Computed values

O3Ra2Rb2 (space group C2/m, no. 12); DFT (PBEsol); electron effective mass m*: 0.34 mₑ
Cd5PbS4Te2 (space group P1, no. 1); DFT (PBEsol); electron effective mass m*: 0.23 mₑ
As3Ga7P4 (space group R3m, no. 160); EV93; electron effective mass m*: 0.18 mₑ
Al6Mn3NbV2 (space group Imm2, no. 44); LAK; electron effective mass m*: 0.58 mₑ
KORb (space group P4_2/mmc, no. 131); r2SCAN meta-GGA; electron effective mass m*: 0.39 mₑ
CoIrSb2Te2 (space group P2_1, no. 4); LDA+U (remark: doubtful: the gap is so narrow that the bands may be inverted); electron effective mass m*: 0.75 mₑ
AsKLi2 (space group R3m, no. 160); DFT-LDA (remark: doubtful: the gap is so narrow that the bands may be inverted); electron effective mass m*: 0.14 mₑ
Mo2S4Te2W (space group Cm, no. 8); rVV10; electron effective mass m*: 0.65 mₑ
IrPSe (space group P2_13, no. 198); DFT-LDA; electron effective mass m*: 0.52 mₑ
Al2GaInN4 (space group P-42m, no. 111); DFT (PBEsol); electron effective mass m*: 0.21 mₑ
AuLiO2Te2Y2 (space group P-4m2, no. 115); TASK; electron effective mass m*: 0.75 mₑ
AgAlSeSiTe3 (space group P1, no. 1); TASK; electron effective mass m*: 0.61 mₑ
AgAlSe4Si (space group I-4, no. 82); SCAN; electron effective mass m*: 0.23 mₑ
ordered Sn0.5Si2.5N4 (space group Pm, no. 6); r2SCAN meta-GGA; electron effective mass m*: 0.52 mₑ
BrClH2K4O2 (space group Pm, no. 6); vdW-DF-C09; electron effective mass m*: 0.43 mₑ
Al6As5Sb (space group Pmm2, no. 25); DFT (PBEsol); electron effective mass m*: 0.25 mₑ